Simulation summary

aqueous [SbF4(OH)2]⁻, octahedral, singlet | B3LYP-D4/C-PCM with no outer waters | minimum bond length r_min(Sb–F) 1.957 Å | longest Sb–F bond distance 1.965 Å | antimony–hydroxide bond length 1.970 Å